Q: What does LAK on r²SCAN geometries give for an O atom (bonded to 2 In and 2 Zn; 3.81 Å from the defect) at interstitial H (charge +1; as a hydroxyl; nearest metals Ga at 2.3 Å, Ga at 2.6 Å, In at 2.8 Å, Zn at 2.9 Å and In at 3.0 Å) in amorphous InGaZnO4 quenched at 3 K/ps (remark: such values missed their lab check; a learned potential made the glass; includes a lasting rearrangement of the glass)?
A: The ¹⁷O QCC (C_Q) is -2.26 MHz.